Compound  Symmetry  Case  Theory  Mean surface energy γ [J/m²]  Energy of filled surface states above the top of the valence band [eV]  Average isotropic surface stress (positive = tensile) [N/m]
calcium molybdenum oxide (CaMoO<sub>4</sub>)  C2/m  (001) surface, O termination above Mo and, on the other side, 2 O termination above Ca  r²SCAN  0.38  0.37  0.5